Q: What does DFT-r2SCAN give for an In atom (with a share of the trapped electrons; neighbours O at 2.13, 2.13, 2.18 and 2.54 Å; nearest metal Ga at 2.62 Å; 1.84 Å from the defect) at an O vacancy holding one H (charge -1; as H on metal; the missing O was bonded to 1 In and 2 Ga; nearest metals Ga at 1.7 Å, In at 1.8 Å, Ga at 2.1 Å, Ga at 3.0 Å and Ga at 3.5 Å) in amorphous mixed oxide of indium, gallium and zinc in the atomic proportions 2:3:1 (remark: not checked against measurements; a learned potential made the glass; the structure isn't a minimum in HSE06; metals trap two of the electrons, and in HSE06 such forms are almost never as stable as charge +1; includes a lasting rearrangement of the glass; without the cell's charged background, about 0.2 eV higher per unit of positive charge; with the core hole its sign may differ)?
A: The initial-state In 1s core-level binding energy shift relative to the In average in the defect-free film is 0.06 eV and the In 1s binding energy shift without final-state effects, relative to the same atom in the absence of the defect is 0.14 eV.